Within HSE06 hybrid DFT, a (100) slab of B2NP (P-4m2, #115) (7.2 Å film) is found to have a computed band gap of 0.94 eV. Within r2SCAN meta-GGA, a neutral vacant zinc site (site 7 of 7) in Zn7CdS6Se2 (P1, #1) (32-atom cell) is found to have a computed widest gap in the density of states around E_F of 2.279 eV and a computed occupied-unoccupied gap of 0.000 eV. Within DD-RSH-CAM, Ga3P2As (P3m1, #156) is found to have a computed widest gap in the density of states around E_F of 1.843 eV and a computed occupied-unoccupied gap of 1.843 eV. The (100) surface of Ga4Al2AsSb5 (C2) (6.4 Å film) was studied in r2SCAN meta-GGA, where its surface energy σ equals 0.65 J m⁻². Within HSE06 hybrid DFT, a neutral osmium-on-iodine antisite defect (site 4 of 5) in OsLa6I10 (P-1, #2) (34-atom cell) is found to have a mean radial displacement of the defect's first coordination shell (positive outward) of 0.119 Å and a largest displacement magnitude among host-lattice atoms of 0.619 Å. A (001) slab of Mo2V6Nb (C2/m, #12) (8.7 Å film) was studied in GAM, where its electronic density of states near the Fermi level (within about 0.2 eV) equals 1.436 states/eV per atom. Within r2SCAN meta-GGA, NbTaCAs (P-3m1, #164) is found to have a length of lattice vector a of 3.340 Å and a length of lattice vector c of 11.83 Å. Within GGA-PBEsol, a (100) slab of Zn3CaGe2 (C2/m, #12) (14.4 Å film) is found to have an electronic density of states near the Fermi level (within about 0.2 eV) of 0.331 states/eV per atom.